Computed values

C1 Mg1 N2 in No. 166 was studied in r2SCAN+rVV10, where its electrons' least distance to the next band, among the states near their edge equals 3.05 eV, its electron mass in the lightest direction equals 0.78 mₑ, its electron mass in the heaviest direction equals 1.07 mₑ, its distance from the electrons' edge to the other spin's equals 0.00 eV, its electrons' distance to the next band at their edge equals 3.41 eV and its holes' least distance to the next band, among the states near their edge equals 0.00 eV.

Within r2SCAN+rVV10, SrTeS3 in Pna21 is found to have an electrons' least distance to the next band, among the states near their edge of 0.04 eV, an electron mass in the lightest direction of 0.50 mₑ, an electron mass in the heaviest direction of 2.01 mₑ, a distance from the electrons' edge to the other spin's of 0.00 eV, an electrons' distance to the next band at their edge of 0.12 eV and a holes' least distance to the next band, among the states near their edge of 0.34 eV.

Within r2SCAN+rVV10, rock-salt MgO (remark: or more) is found to have an electrons' least distance to the next band, among the states near their edge of 5.00 eV and an electrons' distance to the next band at their edge of 5.00 eV.

Within r2SCAN+U+rVV10, Gd1 Mn1 O3 in No. 62 is found to have an electrons' least distance to the next band, among the states near their edge of 0.72 eV, an electron mass in the lightest direction of 0.60 mₑ, an electron mass in the heaviest direction of 6.00 mₑ, a distance from the electrons' edge to the other spin's of 1.91 eV, an electrons' distance to the next band at their edge of 1.36 eV and a holes' least distance to the next band, among the states near their edge of 0.57 eV.

B1 ZnO was studied in r2SCAN+rVV10 (remark: or more), where its electrons' least distance to the next band, among the states near their edge equals 5.00 eV and its electrons' distance to the next band at their edge equals 5.00 eV.

In1 S3 Sc1 in No. 36 was studied in r2SCAN+rVV10, where its electrons' least distance to the next band, among the states near their edge equals 0.00 eV, its electron mass in the lightest direction equals 0.67 mₑ, its electron mass in the heaviest direction equals 5.55 mₑ, its distance from the electrons' edge to the other spin's equals 0.00 eV, its electrons' distance to the next band at their edge equals 0.25 eV and its holes' least distance to the next band, among the states near their edge equals 0.25 eV.

Al1 As1 S1 Zn1 in No. 31 was studied in r2SCAN+rVV10, where its electrons' least distance to the next band, among the states near their edge equals 0.00 eV, its electron mass in the lightest direction equals 0.27 mₑ, its electron mass in the heaviest direction equals 0.50 mₑ, its distance from the electrons' edge to the other spin's equals 0.00 eV, its electrons' distance to the next band at their edge equals 0.02 eV and its holes' least distance to the next band, among the states near their edge equals 0.34 eV.

Within r2SCAN+rVV10, zinc-blende MgSe in F-43m is found to have an electrons' least distance to the next band, among the states near their edge of 4.31 eV, an electron mass in the lightest direction of 0.22 mₑ, an electron mass in the heaviest direction of 0.22 mₑ, a distance from the electrons' edge to the other spin's of 0.00 eV, an electrons' distance to the next band at their edge of 4.48 eV and a holes' least distance to the next band, among the states near their edge of 0.00 eV.

Within r2SCAN+rVV10, ordered Mg0.5Hg0.5Se in No. 115 is found to have an electrons' least distance to the next band, among the states near their edge of 2.62 eV, an electron mass in the lightest direction of 0.12 mₑ, an electron mass in the heaviest direction of 0.15 mₑ, a distance from the electrons' edge to the other spin's of 0.00 eV, an electrons' distance to the next band at their edge of 2.70 eV and a holes' least distance to the next band, among the states near their edge of 0.00 eV.

Bi1 S3 Sc1 in No. 62 was studied in r2SCAN+rVV10, where its electrons' least distance to the next band, among the states near their edge equals 0.38 eV, its electron mass in the lightest direction equals 0.27 mₑ, its electron mass in the heaviest direction equals 0.71 mₑ, its distance from the electrons' edge to the other spin's equals 0.00 eV, its electrons' distance to the next band at their edge equals 0.47 eV and its holes' least distance to the next band, among the states near their edge equals 0.00 eV.

Within r2SCAN+U+rVV10, Sr2NiMoO6 in I4/m is found to have an electrons' least distance to the next band, among the states near their edge of 0.04 eV, an electron mass in the lightest direction of 2.57 mₑ, an electron mass in the heaviest direction of 3.30 mₑ, a distance from the electrons' edge to the other spin's of 0.00 eV, an electrons' distance to the next band at their edge of 0.16 eV and a holes' least distance to the next band, among the states near their edge of 0.16 eV.

Al1 Ba1 In1 Se4 in No. 125 was studied in r2SCAN+rVV10, where its electrons' least distance to the next band, among the states near their edge equals 1.93 eV, its electron mass in the lightest direction equals 0.20 mₑ, its electron mass in the heaviest direction equals 0.41 mₑ, its distance from the electrons' edge to the other spin's equals 0.00 eV, its electrons' distance to the next band at their edge equals 2.13 eV and its holes' least distance to the next band, among the states near their edge equals 0.00 eV.

Within r2SCAN+rVV10, Ag2 Al1 B1 S4 in No. 82 is found to have an electrons' least distance to the next band, among the states near their edge of 0.04 eV, an electron mass in the lightest direction of 0.29 mₑ, an electron mass in the heaviest direction of 0.33 mₑ, a distance from the electrons' edge to the other spin's of 0.00 eV, an electrons' distance to the next band at their edge of 0.06 eV and a holes' least distance to the next band, among the states near their edge of 0.40 eV.

Within r2SCAN+rVV10, Bi1 P1 S4 in No. 73 is found to have an electrons' least distance to the next band, among the states near their edge of 0.03 eV, an electron mass in the lightest direction of 0.30 mₑ, an electron mass in the heaviest direction of 1.18 mₑ, a distance from the electrons' edge to the other spin's of 0.00 eV, an electrons' distance to the next band at their edge of 0.14 eV and a holes' least distance to the next band, among the states near their edge of 0.00 eV.

perovskite InCrO3 was studied in r2SCAN+U+rVV10, where its electrons' least distance to the next band, among the states near their edge equals 1.00 eV, its electron mass in the lightest direction equals 0.32 mₑ, its electron mass in the heaviest direction equals 0.40 mₑ, its distance from the electrons' edge to the other spin's equals 0.00 eV, its electrons' distance to the next band at their edge equals 1.09 eV and its holes' least distance to the next band, among the states near their edge equals 0.03 eV.

Within r2SCAN+rVV10, C1 N2 Zn1 in No. 122 is found to have an electrons' least distance to the next band, among the states near their edge of 0.83 eV, an electron mass in the lightest direction of 0.74 mₑ, an electron mass in the heaviest direction of 0.81 mₑ, a distance from the electrons' edge to the other spin's of 0.00 eV, an electrons' distance to the next band at their edge of 0.95 eV and a holes' least distance to the next band, among the states near their edge of 0.06 eV.

Bi1 Ga2 S4 in No. 126 was studied in r2SCAN+rVV10, where its electrons' least distance to the next band, among the states near their edge equals 0.00 eV, its electron mass in the lightest direction equals 1.88 mₑ, its electron mass in the heaviest direction equals 3.68 mₑ, its distance from the electrons' edge to the other spin's equals 0.00 eV, its electrons' distance to the next band at their edge equals 0.15 eV and its holes' least distance to the next band, among the states near their edge equals 0.00 eV.